Computed values

r2SCAN+rVV10 run on cubic Ar (111)/orthorhombic Y3TaO7 (110) junction finished: work of separation = 0.188 J/m², shortest distance across = 3.14 Å, interface dipole = -0.626 eV